First-principles data

We ran PET-OMat-S (machine-learned potential) on Ti2MoCoIr2Si3 [Amm2] and found that its bulk modulus is 212 GPa. When cubic barium stannate is calculated with CHGNet 0.3.0 (machine-learned potential), the bulk modulus is 119 GPa. When it is measured, the bulk modulus is 145.87 GPa (ceramic, 298 K, 95% dense, derived from measured E and G). When Nb8As3P5 [Pmm2] is calculated with PBEsol, the bulk modulus is 193 GPa. We ran r²SCAN on cubic calcium ruthenium hydride (Ca2RuH6) [No. 225] and found that its bulk modulus is 62 GPa. When cubic In4Sb3P [No. 215] is calculated with r²SCAN, the bulk modulus is 48 GPa. We ran PBEsol on trigonal Ti-Ta-In compound Ti3TaIn2 [No. 164] and found that its bulk modulus is 131 GPa. We ran PBEsol on hexagonal Nb-Rh-Al compound Nb2RhAl3 [No. 194] and found that its bulk modulus is 175 GPa. When tetragonal Ca-Ir-Zn-Ga compound Ca2Ir4ZnGa3 [No. 115] is calculated with MACE-MPA-0 (machine-learned potential), the bulk modulus is 106 GPa. We ran PBEsol on cubic Nb-Mn-Ir-Al compound NbMnIrAl [No. 216] and found that its bulk modulus is 245 GPa. We ran PBEsol on tetragonal Ir-Rh-Ni compound Ir4Rh4Ni [No. 139] and found that its bulk modulus is 330 GPa. We ran PET-MAD-S 1.6 (machine-learned potential) on K2NaZnF6 [Fm-3m] and found that its bulk modulus is 49 GPa. We ran PBEsol on monoclinic Ni3Se4O10Cl2 [No. 12] (remark: not the ground state) and found that its bulk modulus is 46 GPa. We ran PET-OMAD-S (machine-learned potential) on tetragonal magnesium rhodium germanide (Mg4Rh5Ge) [No. 123] and found that its bulk modulus is 133 GPa. When rhombohedral Cr4AgZnTe2Se6 [No. 160] is calculated with PET-OMat-S (machine-learned potential), the bulk modulus is 62 GPa. We ran r²SCAN on tetragonal Nb-Ni compound Nb2Ni [No. 129] and found that its bulk modulus is 190 GPa. When RbLiGeF6 [P312] is calculated with LDA, the bulk modulus is 38 GPa. When NiAu2Zn3 [P4/mmm] is calculated with r²SCAN, the bulk modulus is 143 GPa. We ran HSE06 on hexagonal Sr-Ca-Ni-Sn compound SrCaNi4Sn2 [No. 187] and found that its bulk modulus is 67 GPa. When tetragonal Rh-Au-Zn compound RhAu2Zn3 [No. 123] is calculated with r²SCAN, the bulk modulus is 148 GPa. We ran PBEsol on orthorhombic Mn-V-Cr-Ru compound Mn2V2Cr3Ru [No. 47] (remark: doubtful) and found that its bulk modulus is 224 GPa. When tetragonal Ti-Ta-Cu compound Ti3TaCu2 [No. 123] is calculated with HSE06 (remark: doubtful: this method may have relaxed the cell to another structure than the given one), the bulk modulus is 142 GPa. We ran PET-MAD-S 1.6 (machine-learned potential) on rhombohedral Cd5SSe3Te [No. 160] and found that its bulk modulus is 47 GPa. When monoclinic Cd3Zn4SSe6 [No. 8] is calculated with PET-OMat-S (machine-learned potential), the bulk modulus is 51 GPa. We ran PBEsol on monoclinic Mg2Zn3SSe4 [No. 8] and found that its bulk modulus is 59 GPa. We ran MACE-MPA-0 (machine-learned potential) on orthorhombic nickel vanadium phosphide (Ni2VP3) [No. 26] and found that its bulk modulus is 152 GPa. When TiNiGe half-Heusler is calculated with HISS, the bulk modulus is 175 GPa. We ran PBEsol on cubic Ti-V-W-Mn compound TiVWMn [No. 216] and found that its bulk modulus is 229 GPa. We ran MACE-MPA-0 (machine-learned potential) on TaCoCuAl [F-43m] and found that its bulk modulus is 214 GPa. We ran PET-MAD-S 1.6 (machine-learned potential) on tetragonal Ti-Nb-Cu compound TiNb2Cu [No. 99] and found that its bulk modulus is 133 GPa. When monoclinic zirconium vanadium telluride (Zr2VTe6) [No. 12] is calculated with rVV10, the bulk modulus is 32 GPa. We ran SevenNet-0 (machine-learned potential) on trigonal thallium manganese vanadium chloride (TlMnVCl6) [No. 149] and found that its bulk modulus is 24 GPa. When trigonal BaSrS2O8 [No. 164] is calculated with SevenNet-l3i5+D3(BJ) (machine-learned potential), the bulk modulus is 50 GPa.